carbon (Fd-3m), substitutional Zn impurity (Zn_C) by HSE06 hybrid DFT => shortest Zn–C separation, defect charge -2 1.79 Å, Zn dopant offset from the lattice site at q = -2 0.00 Å